Calculated properties

When an O atom (bonded to 3 Ga; 2.61 Å from the defect) at interstitial H (charge -1; as H on metal; nearest metals Zn at 1.7 Å, Ga at 1.7 Å, Zn at 2.7 Å, Zn at 3.0 Å and Zn at 3.1 Å) in a-GaZnO (Ga:Zn = 1:2) is calculated with LAK on r2SCAN geometries (remark: such values missed their lab check; a learned potential made the glass; usually not the lowest form at this charge), the oxygen-17 quadrupolar coupling C_Q is 4.81 MHz.
We ran HSE06 on the fluorine-barium pair (F_O–Ba_Hf) in monoclinic hafnium dioxide (P2₁/c, #14) (oxygen site having 3 hafnium neighbours, mean distance 2.08 Å, excess of spin-up over spin-down worth 1 μB at charge -2 and 0 μB at charge -3) (remark: it has rearranged away from the named sites; one charge is never the lowest (negative U); such energies were too low in their lab check) and found that its vertical electron photoionization energy of the defect in charge state -3 is 1.06 eV.
When Cl atom transfer from adsorbed AlClF₂ to the Al-terminated NiAl(100) surface, leaving AlF₂* is calculated with r2SCAN+rVV10//rev-vdW-DF2 (remark: this method puts whole depositions too far uphill), the reaction energy E_rxn, non-interacting separate adsorbates is 0.11 eV.
We ran HSE06 on tantalum at an interstitial site (Taᵢ) in zinc blende gallium monoarsenide (F4̄3m, #216) (spin-polarized, total moment 3 μB at charge state +2 and 2 μB at charge state +1) (remark: such barriers missed their lab check, and real ones can be far lower) and found that its Marcus-theory energy barrier to electron capture, initial charge +2 is 0.09 eV, its classical hole-capture energy barrier from the crossing of the configuration-coordinate curves, initial charge +1 is 0.76 eV and its Marcus-theory energy barrier to hole capture, initial charge +1 is 0.61 eV.
We ran ωB97M-V/SMD//B3LYP-D4 on the In-O bond-breaking reaction in wet etching of In silicate by aqueous H₃PO₄ (cluster model In(OH)₂(H₂O)-OSi(OH)₃) (3 additional explicit water molecules, 1 M etchant, pathway in which the metal first binds the incoming group) (remark: this method missed its lab check; includes the metal's uptake of water; the metal may hold too few waters; forms with a further bridge, which can be much lower, were left out) and found that its ΔG_PC relative to isolated reactants (T = 25 °C) is -74.9 kJ mol⁻¹.
When an excess Sn atom in non-crystalline Ta₃N₅ (net charge +4, mean of the cells) is calculated with r2SCAN (remark: not checked against measurements; a learned potential made the glass), the ΔE‡ for 10 Å migration from the lowest-energy site is 5.31 eV.
We ran r2SCAN+rVV10 on rev-vdW-DF2 geometries on an ordered monolayer of the thiol C10H5F17S (R-SH → RS* + ½ H2, R = 1H,1H,2H,2H-perfluorodecyl) on unmodified platinum (111) (remark: this kind of calculation missed its lab check) and found that its SAM packing density with the lowest energy per adsorbate (2.5 vs 3 vs 3.75) is 2.50 molecules/nm².
When the vacancy-aluminum pair (V_O–Al_Ge) in rutile germanium oxide (P4₂/mnm, #136) (charge 0, spin 1/2, about C2v symmetry, nucleus: Al with 5 O at 1.77 to 1.86 Å, part of the defect, 3.72 Å from the atom with the most spin) is calculated with PBEsol on HSE06 geometries (remark: this charge is never the stable one; the isotropic part lacks core polarization), the isotropic hyperfine parameter a for ²⁷Al is 5.74 MHz and the ²⁷Al dipolar hyperfine coupling b (A_∥ = a_iso + 2b) is 1.19 MHz.
We ran r2SCAN+rVV10 on the band of the antisymmetric C-H stretch of CH3 bonded to C (2 modes per cell) at the reacting site after the step Si-H* + Si(nPr)Cl3 → Si-Si(nPr)Cl2* + HCl on H-terminated Si(100)-(2×1) (one H per dimer atom) (simulation cell of 1.2 nm²) (remark: not checked against measurements; the product may have lower forms) and found that its IR intensity per cell with the field normal to the surface is 15 km/mol.
We ran r2SCAN on rhodium replacing aluminum (Rh_Al) in Ti₂AlN (P6₃/mmc, #194) (remark: not checked against measurements) and found that its Rh impurity formation energy, referenced to bulk Rh and bulk Al is -0.06 eV.
When diffusion of the pair of substitutional S and a vacancy on Al sites along the (101)[010] symmetric tilt grain boundary in θ-CuAl2 is calculated with r2SCAN (remark: not checked against measurements; a lower structure of the clean boundary exists), the segregation energy referenced to the identical defect in bulk CuAl₂ (negative values favor segregation) is -0.54 eV.
We ran r2SCAN+rVV10 on the band of the Ga-O stretch of O bonded to Ga and W (one mode per cell) at the reacting site before the step O-H* + O-WF5* → (O)2WF4* + HF (earlier: WF6 binds at O-H and loses F as HF) on amorphous InGaZnO4 with 6.9 OH per nm² (1.2 nm² cell) (remark: not checked against measurements; one small patch, and a learned potential made the glass; less sure, as it couples to atoms that were held) and found that its IR intensity per cell with the field normal to the surface is 6.9 km/mol.
When nickel at an interstitial site (Niᵢ) in cubic scandium(III) oxide is calculated with G₀W₀@r2SCAN + r2SCAN relaxation energies (remark: a lower state may be missing; less sure for a partly filled d or f shell; an unsure finite-size correction; the carriers may be the host's own; a charge may not be stable; the host's gap may be too narrow; not converged with the cell's size; not checked against measurements), the transition level ε(+3/+4) measured from the VBM is 0.60 eV.
When an ordered monolayer of the carboxylic acid C13H10O2 (R-COOH → RCOO* + ½ H2, R = biphenyl-4-yl) on bare Ag(111) (3.47 molecules per nm², 1 per cell) is calculated with optB88-vdW on rev-vdW-DF2 geometries (remark: not checked against measurements), the SAM formation energy per molecule vs the unfunctionalized surface and gas-phase precursor (negative if exothermic) is -1.21 eV.
We ran rev-vdW-DF2 on the band of the C-C stretch of CH bonded to two C and Ru (the higher in wavenumber of 2 such; 2 modes per cell) at the reacting site after the step RuCp2 → Ru(C5H5)* + C5H5* on Rh(111) (clean) (simulation cell of 1.0 nm²) (remark: such values missed their lab check in r2SCAN+rVV10; the product may have lower forms) and found that its intensity-weighted mean harmonic frequency is 1340 cm-1.
When ruthenium at an interstitial site (Ruᵢ) in ordered ZnSe₀.₂₅S₀.₇₅ (P4̄3m, #215) (alloy with ordered site occupancies) is calculated with HSE06 (remark: a lower state may be missing; less sure for a partly filled d or f shell; the host's gap may be too narrow; this method missed its lab check), the transition level ε(+1/+2) measured from the VBM is 1.26 eV, the transition level ε(+1/+2) measured down from the CBM is 1.77 eV, the transition level ε(0/+1) measured from the VBM is 2.11 eV and the donor ionization energy (0/+1) is 0.93 eV.
When an O atom (bonded to 3 Ga; 2.66 Å from the defect) at an O vacancy holding one H (charge +1; as H on metal; the missing O was bonded to 2 Ga and 1 Zn; nearest metals Ga at 1.8 Å, Ga at 2.2 Å, Zn at 2.4 Å, Ga at 2.9 Å and Ga at 3.1 Å) in a-GaZnO (Ga:Zn = 5:1) is calculated with r2SCAN (remark: not checked against measurements; a learned potential made the glass; without the cell's charged background, about 0.2 eV higher per unit of positive charge; with the core hole its sign may differ), the initial-state ΔBE(O 1s) vs. the O mean in the defect-free film is 0.68 eV and the initial-state contribution to the O 1s binding energy shift, referenced to the same atom with no defect present is -0.01 eV.
We ran HSE06 on a vacancy on the oxygen sublattice (V_O) in theta-aluminium oxide (O sublattice position coordinated by 3 Al atoms, mean separation 1.83 Å, total spin magnetization 1 μB (charge state +1), 0 μB (charge state 0), metastable state of the 0 defect) (remark: one charge is never the lowest (negative U)) and found that its generalized coordinate change ΔQ, charge states +1/0 is 2.18 amu^½ Å and its maximum ionic displacement between the +1 and 0 charge states is 0.26 Å.
When aqueous H₂O₂ oxidation, with HCl participating, of the Ge–Si bond in a cluster mimicking SiGe (GeH₃-SiH₃) (3 extra explicit H2O, preassociated etchant at 1 mol/L, concerted oxidation) is calculated with LC-ωPBE-D3(BJ)/SMD//B3LYP-D4 (remark: this method missed its lab check), the G_rel of the reactant complex (RC) at 25 °C, with the infinitely separated reactants set to zero is 31.5 kJ mol⁻¹, the relative Gibbs energy of the TS referenced to separated reactants (Ge-O forms, Si-O forms, Ge-Si breaks, O-O breaks, 2 H transfers, 25 °C) is 152.9 kJ mol⁻¹ and the ΔG_PC relative to isolated reactants (T = 25 °C) is -406.0 kJ mol⁻¹.
We ran DD-PBE0 on HSE06 geometries on copper replacing silicon (Cu_Si) in 3C-carborundum (3C polytype, charge +1, spin 1, about C3v symmetry, nucleus: Si with 4 C at 1.87 to 1.89 Å, 3.11 Å from the atom with the most spin, mean of 6 alike) and found that its site spin magnetisation (Voronoi-cell integration) is 0.012 electrons.
We ran LAK on r2SCAN geometries on a Ga atom (bonded to 4 O at 1.84 to 1.90 Å) in amorphous indium gallium zinc oxide with an atomic ratio of In:Ga:Zn = 1:4:1 (pristine, quenched model 6) (remark: such values missed their lab check; a learned potential made the glass) and found that its ⁷¹Ga quadrupolar coupling constant C_Q is -19.1 MHz.
When vacancy-mediated migration of gallium in ditantalum carbide (P3̄m1, #164) (Ta-site substitutional–vacancy pair, vacancy also on the Ta site) is calculated with r2SCAN, the local magnetic moment on Ga in the transition state is 0 Bohr magnetons, the saddle-point relaxation volume is -4.2 Å^3, the closest Ga-C contact in the saddle-point configuration is 2.20 Å and the closest Ga-Ta contact in the saddle-point configuration is 2.78 Å.
We ran optB88-vdW//rev-vdW-DF2 on PF3 adsorbed on Ru/Si-terminated CsCl-type RuSi(110) precovered with 14.4 Si per nm² (0.97 nm² cell) (remark: the same calculation in rev-vdW-DF2 missed its lab check on clean surfaces; an adsorbed state may be short-lived) and found that its energy of adsorption (negative = exothermic) is -0.30 eV.
When an O atom (in H2O, which has no bond to the surface; bonded to 2 H; accepting an H bond from N, donating an H bond to O) of reacted H2O2 (split into O (on Ti) and H2O (with no bond to the surface)) on NH-terminated TiN(111) (1 ML of NH on the sites of the next N layer) (at a coverage of 1.08/nm²) is calculated with r2SCAN on r2SCAN+rVV10 geometries (remark: an idealized termination; other products may be lower; a charge-transfer final state, so the main line may lie higher), the q_Bader(O) with the core hole (hole charge included) is -0.97 e and the Bader electrons gained by the adsorbate upon core-hole creation (overestimates the charge transfer) is 0.57.